DFT results

Task: estimate the r²SCAN+rVV10//rev-vdW-DF2 result for the reaction cyclo[C(CHCH)CHCHCHCH]* → cyclo[C(CHC)CHCHCHCH]* + H* on Al-terminated RuAl(100) (remark: the same calculation in rev-vdW-DF2 missed its lab check).
Answer: forward barrier Ea,fwd, referenced to the adsorbed reactant 1.06 eV

Q: What does r²SCAN+rVV10//rev-vdW-DF2 give for H transfer to the surface, BHOC(CF3)(CHC(CF3)(O))* → BOC(CF3)(CHC(CF3)(O))* + H*, on Ru(0001) (remark: the same calculation in rev-vdW-DF2 missed its lab check)?
A: The forward barrier Ea,fwd, referenced to the adsorbed reactant is 0.13 eV.